Computed values

| compound | symmetry | case | theory | remark | result |
|---|---|---|---|---|---|
| Mg4CuIn | C2/c | - | MS1 | - | average DOS within approximately ±0.4 eV of the Fermi level 0.358 states/eV per atom |
| ordered Zr0.375Ti0.625N | R-3m | oxygen incorporated on the nitrogen sublattice (O_N) (site 1 of 4), doped with 12.5% oxygen | r2SCAN meta-GGA | - | average DOS within approximately ±0.4 eV of the Fermi level 0.402 states/eV per atom |
| SrRhGe2Si | I4mm | neutral Sr vacancy, 45-atom cell | r2SCAN+SOC | - | average DOS within approximately ±0.4 eV of the Fermi level 0.386 states/eV per atom |
| BiRu3O6 | R3 | lead incorporated on the ruthenium sublattice (Pb_Ru) (site 2 of 3), substitution level 1/9 | vdW-DF2 | - | average DOS within approximately ±0.4 eV of the Fermi level 0.604 states/eV per atom |
| Ir5Ge7 | I4mm | neutral iridium-on-germanium antisite (Ir_Ge) (site 3 of 3), simulation box of 36 atoms | DFT (PBEsol) | - | average DOS within approximately ±0.4 eV of the Fermi level 0.403 states/eV per atom |
| TaCo2Ni | P4/mmm | neutral cobalt-on-nickel antisite (Co_Ni), simulation box of 32 atoms | DFT (PBEsol) | - | average DOS within approximately ±0.4 eV of the Fermi level 0.773 states/eV per atom; spin polarization around the Fermi energy -28.33 %; total magnetic moment per cell 6.8 μ_B; maximum local spin moment 0.461 μ_B |
| Ba3ScNb2O9 | P-3m1 | La substituting for Ba (site 2 of 2), 1 in 6 | HSEsol | - | average DOS within approximately ±0.4 eV of the Fermi level 0.219 states/eV per atom |
| Ta5Si3 | Fmmm | - | MS-PBEl | - | average DOS within approximately ±0.4 eV of the Fermi level 0.354 states/eV per atom |
| Ba2ZnGa4Ge3 | P-4m2 | neutral gallium vacancy defect (v_Ga) (site 2 of 3), simulation box of 30 atoms | r2SCAN+SOC | - | average DOS within approximately ±0.4 eV of the Fermi level 0.279 states/eV per atom |
| Nb6AlGa | Pm-3 | - | DFT (PBEsol) | - | average DOS within approximately ±0.4 eV of the Fermi level 1.243 states/eV per atom |
| Ti5Ga11 | P4mm | Cd substituting for Ga (site 7 of 7), 9.09% Cd | r2SCAN+SOC | - | average DOS within approximately ±0.4 eV of the Fermi level 0.393 states/eV per atom |
| FeAuSb4 | P2_1/c | - | WC | - | average DOS within approximately ±0.4 eV of the Fermi level 0.587 states/eV per atom |
| V3Mo3Sb2 | R32 | iron incorporated on the molybdenum sublattice (Fe_Mo), substitution level 1/12 | r2SCAN meta-GGA | doubtful | average DOS within approximately ±0.4 eV of the Fermi level 0.622 states/eV per atom; spin polarization around the Fermi energy 1.12 %; total magnetic moment per cell 2.584 μ_B; maximum local spin moment 2.763 μ_B |
| HfRhCoIn | I-4m2 | - | DFT (PBEsol) | - | average DOS within approximately ±0.4 eV of the Fermi level 0.565 states/eV per atom; maximum local spin moment 0.992 μ_B |
| Fe13InGa2 | Amm2 | - | DFT (PBEsol) | - | average DOS within approximately ±0.4 eV of the Fermi level 0.858 states/eV per atom; spin polarization around the Fermi energy -21.35 %; maximum local spin moment 2.429 μ_B; ΔH_mix relative to Fe13Ga3 (Amm2) and Fe13In3 (Amm2) 17.04 meV/atom |
| CaPt2ZnSi | P4/nmm | - | r2SCAN meta-GGA | - | average DOS within approximately ±0.4 eV of the Fermi level 0.440 states/eV per atom |
| TiMoSiC3 | P3m1 | - | WC | - | average DOS within approximately ±0.4 eV of the Fermi level 0.254 states/eV per atom |
| Ca6Mg2O | Fm-3m | - | r2SCAN meta-GGA | - | average DOS within approximately ±0.4 eV of the Fermi level 0.745 states/eV per atom |
| Ca2Ni3AgSb4 | P-4m2 | gold incorporated on the silver sublattice (Au_Ag), substitution level 1/4 | OFR2 | - | average DOS within approximately ±0.4 eV of the Fermi level 0.481 states/eV per atom |
| V2GaC MAX phase | - | gold incorporated on the vanadium sublattice (Au_V), substitution level 1/16 | r2SCAN+rVV10 | - | average DOS within approximately ±0.4 eV of the Fermi level 0.584 states/eV per atom |
| Ta2NbWCo8 | P3m1 | - | r2SCAN meta-GGA | - | average DOS within approximately ±0.4 eV of the Fermi level 1.138 states/eV per atom; spin polarization around the Fermi energy -22.50 %; maximum local spin moment 1.803 μ_B |
| D019 MoIr3 | - | antimony incorporated on the molybdenum sublattice (Sb_Mo), substitution level 1/6 | r2SCAN meta-GGA | - | average DOS within approximately ±0.4 eV of the Fermi level 0.573 states/eV per atom |
| Ni3Cu4 | I4/mmm | neutral Ni-on-Cu antisite (site 1 of 2), 35-atom cell | DFT (PBEsol) | - | average DOS within approximately ±0.4 eV of the Fermi level 1.022 states/eV per atom; spin polarization around the Fermi energy -25.78 %; maximum local spin moment 0.455 μ_B |
| Hf3Zr5Au8In4 | Amm2 | - | r2SCAN meta-GGA | - | average DOS within approximately ±0.4 eV of the Fermi level 0.536 states/eV per atom; VRH shear modulus G 60.56 GPa; Young's modulus E in the Hill approximation 158.7 GPa; ΔH_mix relative to Hf2Au2In (P42/mnm) and Zr2Au2In (P42/mnm) 1.031 meV/atom; Poisson's ratio (Voigt–Reuss–Hill average) 0.311; polycrystalline longitudinal sound velocity 4.207 km/s |